Within r²SCAN, TaBeSi (P63/mmc) is found to have an elastic shear modulus of 127 GPa and a Young's modulus E of 313 GPa.
Within r²SCAN, cadmium peroxide (Pnnm) is found to have an elastic shear modulus of 36 GPa and a Young's modulus E of 98 GPa.
Within r²SCAN, CaC6 (P6/mmm) is found to have an elastic shear modulus of 93 GPa and a Young's modulus E of 234 GPa.
CsBa2I5 (P21/c) was studied in r²SCAN+rVV10, where its elastic shear modulus equals 9 GPa and its Young's modulus E equals 22 GPa.
Within r²SCAN+rVV10, Hf3Ru3As2Te (P-62m) is found to have an elastic shear modulus of 87 GPa and a Young's modulus E of 229 GPa.
Ba2SrAu2Al2O5 (P1) was studied in r²SCAN, where its elastic shear modulus equals 36 GPa and its Young's modulus E equals 93 GPa.
ScMo3C3 (Pm-3m) was studied in r²SCAN, where its elastic shear modulus equals 195 GPa and its Young's modulus E equals 475 GPa.
LiCa4InAs4 (P21) was studied in r²SCAN, where its elastic shear modulus equals 29 GPa and its Young's modulus E equals 71 GPa.
LiCuFeSnS4 (I-4) was studied in r²SCAN, where its elastic shear modulus equals 24 GPa and its Young's modulus E equals 64 GPa.
Within r²SCAN+rVV10, MgCd2As2 (P42/nmc) is found to have an elastic shear modulus of 22 GPa and a Young's modulus E of 59 GPa.
Within r²SCAN, ErCo2B2C (I4/mmm) is found to have an elastic shear modulus of 88 GPa and a Young's modulus E of 228 GPa.
C12H11BNF3 (P1) was studied in r²SCAN+D4, where its elastic shear modulus equals 3 GPa and its Young's modulus E equals 8 GPa.
Within r²SCAN, BaMg2WN4 (P3121) is found to have an elastic shear modulus of 65 GPa and a Young's modulus E of 164 GPa.
La3BiO3 (C2/c) was studied in r²SCAN, where its elastic shear modulus equals 28 GPa and its Young's modulus E equals 72 GPa.
BaCaTaN3 (P21/c) was studied in r²SCAN, where its elastic shear modulus equals 36 GPa and its Young's modulus E equals 94 GPa.
TiSnO4 (I41md) was studied in r²SCAN, where its elastic shear modulus equals 103 GPa and its Young's modulus E equals 268 GPa.